Q: What does WC give for LaSc3P4 (space group Pm-3m) (remark: doubtful: it includes the strain energy of another functional's geometry)?
A: The mixing energy relative to LaP and ScP in the Fm-3m structure is 160.5 meV atom⁻¹.